V_O in a-Ga-Zn-O (Ga:Zn = 1:2); HISS (remark: a learned potential made the glass; not checked against measurements; in r2SCAN it would probably ionise first at most sites; a larger cell would probably lower r2SCAN's barrier at some sites); standard deviation over sites of the lowest single-hop vacancy migration barrier, charge 0 0.70 eV
β-Si3N4, (V_N–H_i) defect complex, charge +1, spin 1/2, on the N site with 3 Si at a mean 1.73 Å, about Cs symmetry, nucleus: Si with 3 N at 1.71 to 1.73 Å, with the most spin; DD-PBE0 on HSE06 geometries (remark: this charge is never the stable one); net unpaired spin inside the atomic Voronoi polyhedron 0.211 electrons
ZrCu2Cd [Fm-3m, #225], at the r2SCAN equilibrium geometry; r²SCAN with spin–orbit coupling + Boltzmann transport with a constant relaxation time (remark: the same calculation in r2SCAN missed its lab check on Hall coefficients for a constant mean free path); ordinary Hall coefficient R0 in the weak-field limit at 295 K (negative for electron-like carriers) 1.01 ×10⁻¹⁰ m³/C
gaseous Si(CF3)F2, name: difluoro(trifluoromethyl)silicon; binary-encounter-Bethe (BEB) theory on Hartree-Fock orbitals with an ωB97M-V threshold (remark: not checked against measurements); Maxwellian-averaged ionization rate coefficient at an electron temperature of 2 eV 6.1e-17 m³/s; Maxwellian-averaged ionization rate coefficient at an electron temperature of 3 eV 5.2e-16 m³/s; Maxwellian-averaged ionization rate coefficient at an electron temperature of 5 eV 4.3e-15 m³/s; Maxwellian-averaged ionization rate coefficient at an electron temperature of 10 eV 3.2e-14 m³/s
BaPdAs [P-6m2, #187]; r²SCAN + Boltzmann transport with electron-phonon scattering (remark: this method missed its lab check; without dispersion, so weakly bound layers or chains may lie too far apart); ρph along the a axis at 295 K 21.0 μΩ-cm; c-axis phonon-limited resistivity at 295 K 400 μΩ-cm; phonon-limited electrical resistivity at 295 K from the direction-averaged conductivity 30.7 μΩ-cm; electron mean free path at 295 K, ρλ/ρph 5.01 nm
bare Cu(111) surface, reaction MeSH → CH3S* + H* (by C-H scission; MeSH = methanethiol), cell footprint 0.88 nm², gas pressure set to 10 Pa; transition-state theory on rev-vdW-DF2//r²SCAN+rVV10 (remark: this method missed its lab check on sticking probabilities; assumes that the H is carried off; with estimated vibrations); log10 of the net turnover frequency in s⁻¹ at 150 °C, neglecting competing reactions -7.8; log10 of the net turnover frequency in s⁻¹ at 250 °C, neglecting competing reactions -6.0; log10 of the net turnover frequency in s⁻¹ at 350 °C, neglecting competing reactions -4.8; log10 of the net turnover frequency in s⁻¹ at 450 °C, neglecting competing reactions -3.9
bare W(110), surface W atom (bonded to 10 W, and to C of the adsorbate; level with the adsorbate-free surface's top heavy atom) beside reacted SiMe3(NHSiMe3) (split into C5H16NSi2 (on W) and CH3 (on W)), coverage 0.88 per nm²; r²SCAN+rVV10 (remark: other products may be lower); d_min(W–W) 2.68 Å; maximum bond distance r_max(W–W) 3.17 Å; W–C(ads) bond length 2.26 Å
gas-phase reaction HF + cyclo[CH2SiH2CH2SiH2] → CH3SiH2CH2SiH2F, second reactant: a molecular model of a carbosilane ring of two Si; surface modeled: a low-k organosilicate; transition-state theory with Eckart tunneling on CCSD(T)//ωB97X-D3(BJ) (remark: not checked against measurements); log10(k∞/cm³ molecule⁻¹ s⁻¹) at 100 °C -28.3; log10(k∞/cm³ molecule⁻¹ s⁻¹) at 200 °C -25.0; log10(k∞/cm³ molecule⁻¹ s⁻¹) at 300 °C -22.8; log10(k∞/cm³ molecule⁻¹ s⁻¹) at 400 °C -21.3
cubic InP [F-43m, #216], Ge_P, defect charge -1, carrier-phonon scattering not included; r²SCAN + T-matrix and Boltzmann transport (remark: this method missed its lab check on dopants that give free carriers; the defect's scattering is probably a little low); critical defect concentration for a 10% drop in κL at 300 K 7.8e+18 cm⁻³; critical defect concentration for a 50% drop in κL at 300 K 1.6e+20 cm⁻³
(111)-oriented SrTiO3/SrHfO3 perovskite superlattice, alternating 1 and 3 cation layers, stress-free, space group P21/c; DD-PBE0 on r²SCAN+rVV10 geometries (remark: not checked against measurements); computed electronic band gap 5.06 eV
α-Ga2O3, Ge_Ga, charge state +1, free-carrier scattering neglected, defect concentration 1 × 10²⁰ cm⁻³, directionally averaged; PBEsol (partly with r²SCAN force constants) + T-matrix and Boltzmann transport (remark: the same calculation in r2SCAN missed its lab check on dopants that give free carriers); κL (300 K, defect mass perturbation only) 15.2 W/(m K)
reactant complex of the gas-phase protolysis CuCl + (CH3)2NNH2 → Cu(CH3N(CH3)NH) + HCl, spin-zero state; ωB97X-D3(BJ); distance between the Cu and Cl atoms whose bond is broken in the reaction 2.09 Å; Cu-Cl Mayer bond order (bond broken by the reaction) 0.97; distance between the H and N atoms whose bond is broken in the reaction 1.02 Å; H-N Mayer bond order (bond broken by the reaction) 0.96; Cu–N separation for the bond created by the reaction 1.95 Å; Mayer bond index of the Cu-N bond that the reaction creates 0.55